compound, space group, case, method, remark, result, experiment
tetragonal Ca2Ir2O7, I41/amd, "N dopant on an O site (next to 2 Ir), 1 in every 28 substituted", r2SCAN meta-GGA, -, "lattice constant a 7.208 angstrom; unit-cell parameter c 10.19 angstrom; ⟨d_NN⟩ (dopant site, 2-fold coordination) 1.770 angstrom; ΔV_atom/V_atom 0.234 %", -
monoclinic AsTe2, P21, -, r2SCAN+D3(BJ), -, lattice constant a 4.489 angstrom; lattice parameter b 11.28 angstrom; unit-cell parameter c 7.580 angstrom, -
rhombohedral TaMo7, R-3m, -, r2SCAN meta-GGA, -, lattice constant a 4.479 angstrom; unit-cell parameter c 21.93 angstrom, -
ilmenite-type CaSnO3, -, "Ti dopant on a Sn site, 1 in every 8 substituted", r2SCAN meta-GGA, -, "lattice constant a 5.479 angstrom; unit-cell parameter c 15.26 angstrom; ⟨d_NN⟩ (dopant site, 6-fold coordination) 2.005 angstrom; ΔV_atom/V_atom -1.138 %", -
monazite LaCrO4, -, "Cl dopant on an O site (site 1 of 4), 1 in every 16 substituted", r2SCAN meta-GGA, -, lattice constant a 6.729 angstrom; lattice parameter b 7.274 angstrom; unit-cell parameter c 8.597 angstrom; average distance from the dopant site to its nearest neighbor 2.348 angstrom; ΔV_atom/V_atom 4.204 %, -
tetragonal RuAl5, I4/mcm, "Si dopant on an Al site (2-fold site), with 10% silicon", r2SCAN meta-GGA, -, "lattice constant a 6.425 angstrom; unit-cell parameter c 9.502 angstrom; ⟨d_NN⟩ (dopant site, 2-fold coordination) 2.288 angstrom; ΔV_atom/V_atom -1.068 %", -
CdGaSbTe, R3m, "Al substituting for Ga, 1 in 7", r2SCAN meta-GGA, -, "lattice constant a 4.448 angstrom; unit-cell parameter c 22.33 angstrom; ⟨d_NN⟩ (dopant site, 4-fold coordination) 2.692 angstrom; ΔV_atom/V_atom 0.090 %", -
monoclinic AgHgPS4, Pc, -, r2SCAN meta-GGA, -, lattice constant a 6.319 angstrom; lattice parameter b 6.487 angstrom; unit-cell parameter c 9.835 angstrom, -
tetragonal Au2CuIn, I-4m2, "Hg dopant on an In site, 1 in every 9 substituted", r2SCAN meta-GGA, -, "lattice constant a 4.016 angstrom; unit-cell parameter c 8.406 angstrom; ⟨d_NN⟩ (dopant site, 12-fold coordination) 2.893 angstrom; ΔV_atom/V_atom 0.157 %", -
monoclinic CaAlSiN3, P21, -, HSE06 hybrid DFT, -, lattice constant a 5.645 angstrom; lattice parameter b 5.035 angstrom; unit-cell parameter c 5.662 angstrom; ρ_calc 3.257 g/cc; mean NN distance 1.867 angstrom; conventional unit-cell parameter β 119.6 °, CaAlSiN3 (Cmc21): density 3.26 g/cm³ (Eu2+-activated phosphor)
BaBPO5, P3121, -, HSE06 hybrid DFT, -, lattice constant a 7.134 angstrom; unit-cell parameter c 6.991 angstrom, "a = 7.133, c = 7.037 Å (trigonal)"
Ru2ZnO6, P42/mnm, "Ir substituting for Ru, 1 in 8", r2SCAN meta-GGA, -, "lattice constant a 4.535 angstrom; unit-cell parameter c 9.176 angstrom; ⟨d_NN⟩ (dopant site, 6-fold coordination) 1.945 angstrom; ΔV_atom/V_atom 0.140 %", -
chalcopyrite CuInS2, -, "P dopant on a S site, 1 in every 16 substituted", r2SCAN meta-GGA, -, "lattice constant a 5.510 angstrom; unit-cell parameter c 11.19 angstrom; ⟨d_NN⟩ (dopant site, 4-fold coordination) 2.355 angstrom; ΔV_atom/V_atom 0.096 %", -
Ti2Co4GaAl, P4/mmm, -, r2SCAN meta-GGA, -, lattice constant a 4.097 angstrom; unit-cell parameter c 5.797 angstrom, -
pyrochlore La2Ir2O7, -, "Cl dopant on an O site (next to 4 La), 1 in every 28 substituted", r2SCAN meta-GGA, -, "lattice constant a 10.60 angstrom; ⟨d_NN⟩ (dopant site, 4-fold coordination) 2.661 angstrom; ΔV_atom/V_atom 3.006 %", -
tetragonal Mg2ScCu, P4mm, "Zn dopant on a Mg site (4-fold site), with 5% zinc", r2SCAN meta-GGA, -, "lattice constant a 3.146 angstrom; unit-cell parameter c 7.808 angstrom; ⟨d_NN⟩ (dopant site, 4-fold coordination) 2.614 angstrom; ΔV_atom/V_atom -1.209 %", -
NiAs-type TiSe, P63/mmc, "Cr dopant on a Ti site, 1 in every 18 substituted", r2SCAN meta-GGA, "doubtful: the cells may be in different spin or electronic states, so their differences needn't come from the stated change", "lattice constant a 3.559 angstrom; unit-cell parameter c 6.579 angstrom; ⟨d_NN⟩ (dopant site, 6-fold coordination) 2.653 angstrom; ΔV_atom/V_atom 5.162 %", -
tetragonal Ag6SiSO8, I41/amd, "Au dopant on an Ag site (4-fold site), 1 in every 12 substituted", r2SCAN meta-GGA, -, "lattice constant a 6.925 angstrom; unit-cell parameter c 18.08 angstrom; ⟨d_NN⟩ (dopant site, 4-fold coordination) 2.568 angstrom; ΔV_atom/V_atom -0.089 %", -
monoclinic ZrSn3S5BrTe2, Cm, two dopants in close proximity, r2SCAN meta-GGA, -, lattice constant a 13.31 angstrom; lattice parameter b 7.969 angstrom; unit-cell parameter c 13.18 angstrom; closest separation of the Br atom pair 3.522 angstrom, -
tetragonal TaIrAl2, P4/mmm, -, r2SCAN meta-GGA, -, lattice constant a 2.920 angstrom; unit-cell parameter c 7.020 angstrom, -
TiFePd4, Cmmm, -, r2SCAN meta-GGA, -, lattice constant a 3.900 angstrom; lattice parameter b 11.39 angstrom; unit-cell parameter c 3.935 angstrom, -
monoclinic Pt2Cu3, C2/m, "Zn dopant on a Pt site, 1 in every 12 substituted", r2SCAN meta-GGA, -, "lattice constant a 8.267 angstrom; lattice parameter b 3.773 angstrom; unit-cell parameter c 5.860 angstrom; ⟨d_NN⟩ (dopant site, 12-fold coordination) 2.629 angstrom; ΔV_atom/V_atom -0.642 %", -
trigonal GdIrIn, P31m, "Rh dopant on an Ir site (next to 6 Gd and 3 In), 1 in every 9 substituted", DFT (PBEsol), -, "lattice constant a 7.433 angstrom; unit-cell parameter c 3.945 angstrom; ⟨d_NN⟩ (dopant site, 9-fold coordination) 2.940 angstrom; ΔV_atom/V_atom 0.002 %", -
rutile SnO2, P42/mnm, "Ag dopant on a Sn site, 1 in every 8 substituted", r2SCAN meta-GGA, -, "lattice constant a 4.782 angstrom; unit-cell parameter c 3.186 angstrom; ⟨d_NN⟩ (dopant site, 6-fold coordination) 2.073 angstrom; ΔV_atom/V_atom 0.468 %", -
monoclinic Ru2RhCo4, Cm, -, DFT (PBEsol), -, lattice constant a 4.467 angstrom; lattice parameter b 2.580 angstrom; unit-cell parameter c 14.45 angstrom; ρ_calc 10.84 g/cc; mean NN distance 2.482 angstrom; avg. distance from Rh to its 12 NNs 2.603 angstrom, -
GeSiC, P1, "As substituting for Ge (site 3 of 4), 1 in 8", r2SCAN meta-GGA, -, "lattice constant a 3.288 angstrom; lattice parameter b 6.025 angstrom; unit-cell parameter c 9.342 angstrom; ⟨d_NN⟩ (dopant site, 4-fold coordination) 2.310 angstrom; ΔV_atom/V_atom 1.952 %", -
cubic Li2NiIn, F-43m, "Co dopant on a Ni site, with 25% cobalt", r2SCAN meta-GGA, -, "lattice constant a 6.183 angstrom; ⟨d_NN⟩ (dopant site, 8-fold coordination) 2.705 angstrom", -
cubic LiLaPtSn, F-43m, "Au dopant on a Pt site, 1 in every 8 substituted", r2SCAN meta-GGA, -, "lattice constant a 6.970 angstrom; ⟨d_NN⟩ (dopant site, 8-fold coordination) 3.052 angstrom; ΔV_atom/V_atom 1.007 %", -
trigonal ZrSiC2, P3m1, "N dopant on a C site (site 4 of 8), with 4.17% nitrogen", DFT (PBEsol), -, "lattice constant a 3.297 angstrom; unit-cell parameter c 22.22 angstrom; ⟨d_NN⟩ (dopant site, 4-fold coordination) 2.031 angstrom; ΔV_atom/V_atom -0.404 %", -
β-InSe, P63/mmc, "Cd substituting for In, 1 in 16", r2SCAN+D3(BJ), -, "lattice constant a 4.043 angstrom; unit-cell parameter c 16.72 angstrom; ⟨d_NN⟩ (dopant site, 4-fold coordination) 2.669 angstrom; ΔV_atom/V_atom -0.749 %", -
MgHg3SeTe3, R3m, -, r2SCAN meta-GGA, -, lattice constant a 4.571 angstrom; unit-cell parameter c 44.51 angstrom, -
monoclinic MnFe4Pt3Ni2, C2/m, "Cu dopant on a Ni site, 1 in every 6 substituted", r2SCAN meta-GGA, -, "lattice constant a 8.276 angstrom; lattice parameter b 3.776 angstrom; unit-cell parameter c 8.444 angstrom; ⟨d_NN⟩ (dopant site, 12-fold coordination) 2.642 angstrom; ΔV_atom/V_atom 0.234 %", -